SnHfSe2Te2 (010) (#12), 7.7 Å film
functional: PBEsol
remark: doubtful: the gap is so narrow that the bands may be crossed or inverted
theoretical minimum direct energy gap: 0.101 eV

AuLaO (#129)
functional: PBEsol
remark: without LO-TO splitting
ω_max(Γ): 446 cm⁻¹